1. (110)-oriented Heusler MnRh₂Sn surface, 8.8 Å slab: PBEsol E_surf 1.62 J m-2
2. Hg5Se2Te3 (R3m): PET-OMAD-S (machine-learned potential) shear modulus (VRH average) 12.09 GPa, E_VRH 33.18 GPa, c11 64.23 GPa, c12 34.22 GPa, c13 30.46 GPa, c33 71.46 GPa
3. Zn₅SSe₂Te₂ (Cm), point defect Se_Te× (site 1 of 2), 30-atom supercell, referenced to the pure elements: PBEsol formation energy E_f -0.67 eV
4. Mg₆SiSn₂ (Immm): PBEsol+D3 atomic volume 23.8 Å^3/atom
5. SnPt₃S₂Se₆ (P3m1), point defect V_Se× (site 5 of 6), 36 atoms/cell: optB88-vdW DOS near E_F (about ±0.4 eV) 0.203 states/eV per atom
6. Ti₆CN₅ (Cmmm): PBE (remark: without LO-TO splitting) ω_max(Γ) 628 1/cm
7. palladium monotelluride (PdTe), thin (112̄0)-oriented layer, ≈10 Å thick, Pd → Ni substitution at the outermost Pd sites: PBE workfunction 4.64 eV
8. Nb3W2Mo (P3m1), (11-20) surface, 9.1 Å film: LDA workfunction 4.75 eV